According to DD-PBE0 on HSE06 geometries, the complex formed by a Li dopant on a Zn site and the H interstitial in InGaZnO4 (space group P2/m, monoclinic) (Ga and Zn ordered in rows, charge +1, spin 1/2, about C1 symmetry, nucleus: Li with 1 H at 1.82 Å and 5 O at 1.85 to 2.21 Å, part of the defect, 2.01 Å from the atom with the most spin) has a ⁷Li Fermi contact coupling A_iso of -3.16 MHz, a ⁷Li dipolar hyperfine coupling T (A∥ = a_iso + 2T) of 2.49 MHz, a quadrupole coupling constant χ(⁷Li) of -0.20 MHz and a ∫(ρ↑ − ρ↓) dV over the atom's Voronoi cell of -0.005 electrons.